DFT results

Within r²SCANh, Pb24ZrTi7O40 in P1 is found to have a calculated Eg of 3.62 eV.

Within HSE06 with spin-orbit coupling where it matters, at 300 K, ordered Sc0.5Ga0.5N in Pmc21 is found to have an electron density-of-states effective mass (HSE06) of 0.33 mₑ.

Within r²SCAN, Th2Zr2N3 in C2/m is found to have a G of 89 GPa and a Young's modulus E of 227 GPa.

ordered InAs0.75P0.25(100) surface in Pmm2 was studied in r²SCAN+rVV10, where its surface energy σ equals 0.73 J/m2.

Within GGA-PBEsol, a dilute Bi solute in orthorhombic molybdenum digermanide is found to have a Bi solution energy E_sol of 1.47 eV, a ΔH_sol(Bi) at saturation of 1.47 eV and a ΔV_rel(Bi) of 10.3 Å^3.

BaCu4P2(01-15) surface in R-3m was studied in r²SCAN (remark: perhaps lowered by a distortion), where its surface energy σ equals 0.81 J/m2.

Within r²SCAN+rVV10, BaMg2O3 in Immm is found to have a bulk modulus B0 of 120 GPa.

Within r²SCAN, A15 Zr3Au(210) surface is found to have a work function of 3.69 eV.